Formula; Space group; Method; Remark; Heat of formation [eV/atom]
rhombohedral CoAlO3; R-3, No. 148; DFT-r2SCAN; -; -2.3
NbTeSe4; C2/c; rev-vdW-DF2; -; -0.3
cubic TiTaMnPt; F-43m, No. 216; DFT-PBEsol; -; -0.4
monoclinic ordered SiTe0.5S1.5; Cm, No. 8; r2SCAN+D4; -; -0.6
YScC; P2/m; DFT-PBEsol; -; -0.4
trigonal SrAg2S2; P-3m1, No. 164; rSCAN; -; -1.1
trigonal Cs3Cl2I; P-3m1, No. 164; rSCAN; doubtful: it includes the strain energy of another functional's geometry; -2.1
tetragonal Ba5Bi2O2; P4/mmm, No. 123; DFT-r2SCAN; -; -1.9
tetragonal CsBaBr3; I4/mcm, No. 140; DFT-PBEsol; -; -2.2
MoSnS2Se2; P-6m2; HSE06+D3(BJ); -; -0.4
rhombohedral In7As4Sb3; R3m, No. 160; r2SCAN+D4; doubtful: it includes the strain energy of another functional's geometry; -0.3
hexagonal Ti4GaSiC2; P-6m2, No. 187; DFT-r2SCAN; -; -0.9
orthorhombic Nb3Pd; Cmmm, No. 65; PET-OMat-S (machine-learned potential); -; -0.2
Pt2CuZn; Fm-3m; BEEF-vdW; -; -0.4
tetragonal HfAu2; I4/mmm, No. 139; BLYP; -; -0.6
BaZnGeSi2; I-4m2; rev-vdW-DF2; -; -0.2
triclinic Rb2ScInI4Br2; P-1, No. 2; DFT-r2SCAN; -; -1.6
tetragonal MoPt2Ni; P4/mmm, No. 123; TPSS; doubtful: it includes the strain energy of another functional's geometry; -0.2
cubic Rb2PbZnF6; Fm-3m, No. 225; PBEsol+D3; -; -2.6
Cs2SeN2; R-3m; DFT (LDA); -; -0.8
tetragonal ordered In0.25Al0.75As; I-42m, No. 121; DFT-PBEsol; -; -0.4
orthorhombic TaWCoRu5; Immm, No. 71; PET-OMat-S (machine-learned potential); -; -0.1
cubic CuSnBi; F-43m, No. 216; DFT (LDA); -; 0.1
rhombohedral Li2AuInCl6; R3, No. 146; DFT (LDA); doubtful: it includes the strain energy of another functional's geometry; -1.3